DFT results

DD-RSH-CAM+SOC gives As2 Be1 Cs4 [No. 166] a computed band gap of 2.08 eV.